DFT results

1. the reaction Ru(C2H5)Cp(CO)2* → Ru(C2H5)Cp(CO)* + CO* on Ru(0001) precovered with 5.0 C2H5 per nm², 1.59 nm² cell: rev-vdW-DF2 (remark: the layer rearranges into a higher form than its reference, and a lower one may exist; the search may have missed a lower arrangement of the layer) TS Ru···C distance (bond cleavage) 2.73 Å, magnitude of the imaginary vibrational wavenumber at the saddle point, slab kept rigid 186 cm-1, q_Bader(ads) at the TS -0.89 e, ZPE(TS) − ZPE(reactant state) -0.03 eV